{"compound": "methyl-functionalized amorphous SiO2 (model of SiOCH) with 2.8 Si-CH3/nm² and 1.4 OH/nm²", "system": "(dimethylamino)dimethyl(octyl)silane adsorbed, 2.90 nm² surface unit cell", "method": "r²SCAN+rVV10", "remark": "not checked against measurements; one patch of a glass that a learned potential made; the slab may have a lower form", "molecular adsorption energy (negative if bound) [eV]": -1.12}
{"compound": "a-InGaZnO4 at a low density of 5.53 g/cm³", "system": "In atom (bonded to 5 O; to 6 O without the defect; 2.49 Å from the defect) at an O vacancy (charge +2; the missing O was bonded to 3 In and 1 Ga; nearest metals In at 1.7 Å, Ga at 2.5 Å, In at 2.5 Å, In at 2.6 Å and Zn at 3.0 Å)", "method": "r2SCAN", "remark": "such values missed their lab check, which had only other elements; a learned potential made the glass; includes a lasting rearrangement of the glass", "quadrupole coupling C_Q of ¹¹⁵In [MHz]": -252, "field-gradient asymmetry η": 0.51}